First-principles data

monoclinic Si2As2H7 (P21/c) by r2SCAN meta-GGA -> clamped-ion permittivity ε_∞ computed with the r2SCAN functional 3.45